Calculated properties

| formula | system | theory | remark | enthalpy at 298 K relative to the separated reactants [kJ/mol] |
|---|---|---|---|---|
| the reactant complex of the gas-phase protolysis Al(CH3CH(CH3)O)(CH3)F + HF → Al(CH3CH(CH3)O)F2 + CH4 | singlet | PBE0-D3(BJ)//ωB97X-D3(BJ) | not checked against measurements | -43.6 |
| pre-reaction complex of the gas-phase ligand exchange MoH$_{2}$(O)Cl$_{2}$ + AlH$_{3}$ → MoH$_{3}$(O)Cl + AlH$_{2}$Cl | spin singlet | r2SCAN-D4//ωB97X-D3(BJ) | not checked against measurements | -120.9 |
| pre-reaction complex of the gas-phase protolysis In(CH$_{3}$)Cl$_{2}$ + HCl → InCl$_{3}$ + CH$_{4}$ | spin singlet | r2SCAN-D4//ωB97X-D3(BJ) | not checked against measurements | -31.0 |
| pre-reactive complex of the abstraction Ga(C$_{2}$H$_{5}$)$_{3}$ + CH$_{3}$ → Ga(CH$_{3}$CH)(C$_{2}$H$_{5}$)$_{2}$ + CH$_{4}$ in the gas phase | spin multiplicity 2 | r2SCAN-D4//ωB97X-D3(BJ) | not checked against measurements | -24.5 |
| the reactant complex of the gas-phase oxidative addition WCp2 + Cl2 → WCp2Cl2 | triplet | ωB97M-V//ωB97X-D3(BJ) | not checked against measurements; strong spin-orbit coupling is left out | -9.0 |
| reactant complex of the gas-phase abstraction Ni(tmeda)Cl2 + OH → Ni(CH3N(CH2)CH2CH2N(CH3)CH3)Cl2 + H2O | doublet; tmeda: tetramethylethylenediamine | r2SCAN-D4//ωB97X-D3(BJ) | not checked against measurements; spin-contaminated | -159.7 |
| gas-phase TiF$_{4}$ + GeH$_{2}$ → Ti(GeH$_{2}$F)F$_{3}$ insertion intermediate | spin singlet, new bonds made and old ones not yet broken, off-path | PBE0-D3(BJ)//ωB97X-D3(BJ) | not checked against measurements | -63.7 |
| pre-reaction complex of the gas-phase protolysis Nb(NH$_{2}$)$_{3}$F$_{2}$ + NH$_{3}$ → Nb(NH$_{2}$)$_{4}$F + HF | spin singlet | ωB97M-V//ωB97X-D3(BJ) | not checked against measurements | -55.4 |
| product complex for the gas-phase ligand-exchange reaction MoF$_{5}$ + BCl$_{3}$ → MoClF$_{4}$ + BCl$_{2}$F | spin multiplicity 2 | PW6B95-D3(BJ)//ωB97X-D3(BJ) | not checked against measurements | -73.9 |
| product complex for the gas-phase ligand-exchange reaction WOF$_{4}$ + AlI$_{3}$ → WOF$_{3}$I + AlFI$_{2}$ | spin singlet | ωB97M-V//ωB97X-D3(BJ) (ωB97X-V for some structures) | not checked against measurements | -116.2 |
| intermediate of the gas-phase ligand exchange Hf(N(CH3)2)4 + AlH(CH3)2 → HfH(N(CH3)2)3 + Al(N(CH3)2)(CH3)2 | 2S+1 = 1, both reactant-side and product-side bonds present | r2SCAN-D4//ωB97X-D3(BJ) | not checked against measurements | -160.5 |
| reactant complex of the gas-phase ligand exchange MoHCp(CO)3 + AlCl3 → MoCpCl(CO)3 + AlHCl2 | spin singlet | PW6B95-D3(BJ)//ωB97X-D3(BJ) | not checked against measurements | -76.2 |
| product complex for the gas-phase ligand-exchange reaction MoH$_{2}$Cl$_{3}$ + AlH$_{3}$ → MoH$_{3}$Cl$_{2}$ + AlH$_{2}$Cl | spin multiplicity 2 | r2SCAN-D4//ωB97X-D3(BJ) (ωB97X-V for some structures) | not checked against measurements | -197.0 |
| reactant-complex minimum on the gas-phase potential energy surface for the addition WOCl$_{4}$ + HCOOH → W(HCOO)(OH)Cl$_{4}$ | spin singlet | PBE0-D3(BJ)//ωB97X-D3(BJ) | not checked against measurements | -65.1 |
| product complex for the gas-phase protonolysis reaction WH$_{2}$Cl$_{4}$ + H$_{2}$ → WH$_{3}$Cl$_{3}$ + HCl | spin singlet | ωB97M-V//ωB97X-D3(BJ) (ωB97X-V for some structures) | not checked against measurements | 13.1 |
| product complex for the gas-phase ligand-exchange reaction MoBr$_{4}$ + SiH$_{2}$I$_{2}$ → MoBr$_{3}$I + SiH$_{2}$BrI | on the triplet surface | r2SCAN-D4//ωB97X-D3(BJ) | not checked against measurements | -9.5 |
| product complex of the gas-phase abstraction TaH3Cp2 + F → TaH2Cp2 + HF | spin multiplicity 2 | ωB97M-V//ωB97X-D3(BJ) | not checked against measurements; strong spin-orbit coupling is left out | -340.0 |
| pre-reaction complex of the gas-phase protolysis Zr(NH$_{2}$)$_{2}$Cl$_{2}$ + NH$_{3}$ → Zr(NH$_{2}$)$_{3}$Cl + HCl | spin singlet | PBE0-D3(BJ)//ωB97X-D3(BJ) | not checked against measurements | -74.2 |
| product complex for the gas-phase ligand-exchange reaction TiHBr$_{3}$ + SiH$_{4}$ → TiH$_{2}$Br$_{2}$ + SiH$_{3}$Br | spin singlet | PBE0-D3(BJ)//ωB97X-D3(BJ) | not checked against measurements | 70.6 |
| the reactant complex of the gas-phase abstraction Cu(Me-amd) + Cl → Cu(CH3NC(CH3)NCH2) + HCl | doublet; Me-amd: N,N'-dimethylacetamidinate | r2SCAN-D4//ωB97X-D3(BJ) | not checked against measurements | -376.8 |
| pre-reaction complex of the gas-phase protolysis GaF$_{3}$ + H$_{2}$O$_{2}$ → Ga(OOH)F$_{2}$ + HF | spin singlet | PBE0-D3(BJ)//ωB97X-D3(BJ) | not checked against measurements | -98.2 |
| pre-reaction complex of the gas-phase ligand exchange CuI + BCl$_{3}$ → CuCl + BCl$_{2}$I | spin singlet | ωB97M-V//ωB97X-D3(BJ) | not checked against measurements | -63.4 |
| the reactant complex of the gas-phase protolysis MoO2F2 + H2O2 → MoO2(OOH)F + HF | singlet | PW6B95-D3(BJ)//ωB97X-D3(BJ) | not checked against measurements | -42.2 |
| pre-reaction complex of the gas-phase protolysis ScBr$_{2}$Cl + HCl → ScBrCl$_{2}$ + HBr | spin singlet | r2SCAN-D4//ωB97X-D3(BJ) | not checked against measurements | -60.1 |